Simulation summary

a regular Ge-Ge bond with added 2 F near the interface of nitrided GeO2 on Ge(001), 1.1 Å into the Ge from interface 2 by HISS (remark: one site in one model; shallow levels aren't counted) -> Fermi-level-independent charge state within the band gap of Ge 0.00 e
Sb_Ge at a Ge dangling bond with two Ge and one O back-bonds near the Ge(001)/HfO2 interface, 0.3 Å into the Ge from interface 2, the lower (001) face of Ge against HfO2 by HISS (remark: one site in one model; shallow levels aren't counted) -> Fermi-level-independent charge state within the band gap of Ge 0.00 e
Ge dangling bond backed by Ge_2O, with added OH, in the interface region of Al2O3 on a Ge(001) substrate, 0.2 Å into the Ge from interface 2, the lower (001) face of Ge against Al2O3 by HISS (remark: one site in one model; shallow levels aren't counted; a lower structure may be missing; the passivant also bonds to other atoms) -> Fermi-level-independent charge state within the band gap of Ge 0.00 e